r2SCAN predicts that BeB2P3 [Imm2] has a density of 2.70 g cm⁻³, an energy relative to the most stable decomposition products of 127 meV atom⁻¹, an E_coh of 4.70 eV/atom and a total density of states (TDOS) at EF of 0.16 per eV per atom.
r²SCAN+rVV10 gives Sr3Tl2H2 [I4/mmm] a density of 6.20 g cm⁻³, an energy relative to the most stable decomposition products of 7 meV atom⁻¹, an E_coh of 2.76 eV/atom and a total density of states (TDOS) at EF of 0.27 per eV per atom.
r2SCAN gives Be3PtIr3Os2 [I4mm] a density of 18.19 g cm⁻³, an E_coh of 6.49 eV/atom and a total density of states (TDOS) at EF of 0.519 per eV per atom.
r2SCAN predicts that rock-salt neodymium nitride has a density of 7.65 g cm⁻³ and an energy relative to the most stable decomposition products of -255 meV atom⁻¹. When NdN (Fm-3m) is measured, the density is 7.73 g/cm³.
PBEsol predicts that CrV2B6 [P6/mmm] has a density of 5.31 g cm⁻³ and a total density of states (TDOS) at EF of 0.42 per eV per atom.
r²SCAN+rVV10 predicts that AgCsBrCl [P4/nmm] has a density of 4.62 g cm⁻³, an energy relative to the most stable decomposition products of 3 meV atom⁻¹ and an E_coh of 3.07 eV/atom.
r2SCAN predicts that GdCoOsH6 [R3m] has a density of 8.30 g cm⁻³ and an E_coh of 3.70 eV/atom.
r²SCAN+rVV10 gives Ba2GeBr [Pnma] a density of 5.08 g cm⁻³, an E_coh of 3.83 eV/atom and a total density of states (TDOS) at EF of 0.305 per eV per atom.
r2SCAN gives KLuZn2Ge2 [P-6m2] a density of 5.81 g cm⁻³, an E_coh of 3.02 eV/atom and a total density of states (TDOS) at EF of 0.46 per eV per atom.
PBEsol predicts that In7Nb2C [P-3m1] has a density of 7.83 g cm⁻³ and a total density of states (TDOS) at EF of 0.45 per eV per atom.
r²SCAN+rVV10 gives MgKP [P4/nmm] a density of 2.13 g cm⁻³, an energy relative to the most stable decomposition products of -172 meV atom⁻¹ and an E_coh of 2.91 eV/atom.
r²SCAN+rVV10 gives GaKHF3 [P4bm] a density of 3.30 g cm⁻³ and an E_coh of 3.82 eV/atom.
r2SCAN gives CuIrLi2 [P-6m2] a density of 8.57 g cm⁻³, an energy relative to the most stable decomposition products of 103 meV atom⁻¹, an E_coh of 3.65 eV/atom and a total density of states (TDOS) at EF of 0.46 per eV per atom.
r2SCAN gives Na5SiP3O12 [R32] a density of 3.01 g cm⁻³, an energy relative to the most stable decomposition products of 20 meV atom⁻¹ and an E_coh of 5.07 eV/atom.
r²SCAN+rVV10 predicts that CdIr2Sc2Sb2 [P-4m2] has a density of 10.17 g cm⁻³, an E_coh of 5.01 eV/atom and a total density of states (TDOS) at EF of 0.027 per eV per atom.
r²SCAN+rVV10 gives ZnOHBr [P2_12_12_1] a density of 3.77 g cm⁻³ and an E_coh of 3.27 eV/atom.